DFT results

[r2SCAN+rVV10] ordered K0.5Na1.5AgSb (Pm): conduction-band effective mass = 0.31 m_0
[r2SCAN] YAgZn2 (Fm-3m): electronic density of states at the Fermi level N(EF) = 0.35 per eV per atom
[r2SCAN] Y3Mg2Pt3 (P6_3/mcm): theoretical band gap including spin-orbit coupling = 0.00 eV
[r2SCAN] CoTeSe2 (C2/m): zz component of the Se electric-field-gradient tensor in its principal axis system = 12.8 ×10²¹ V/m², Se quadrupolar asymmetry parameter ηQ = 0.03